When a defect pair of substitutional Si on the Al site and substitutional Mg on the Al site in AlN (charge state +1, total spin 1/2, approximate point group C1) is calculated with PBEsol on HSE06 geometries, the combined contribution of all aluminum atoms to the net spin magnetisation is 0.02 electrons, the combined contribution of all magnesium atoms to the net spin magnetisation is 0.02 electrons, the combined contribution of all nitrogen atoms to the net spin magnetisation is 0.97 electrons and the combined contribution of all silicon atoms to the net spin magnetisation is 0.00 electrons.

We ran HSE06 on a defect pair of substitutional Zn on the Al site and substitutional Mg on the Al site in corundum (Al2O3) (charge state -1, total spin 1/2, approximate point group C1) (remark: HSE06, which gave the structure, may spread the hole too far) and found that its combined contribution of all aluminum atoms to the net spin magnetisation is -0.01 electrons, its combined contribution of all magnesium atoms to the net spin magnetisation is 0.00 electrons, its combined contribution of all oxygen atoms to the net spin magnetisation is 0.91 electrons and its combined contribution of all zinc atoms to the net spin magnetisation is 0.10 electrons.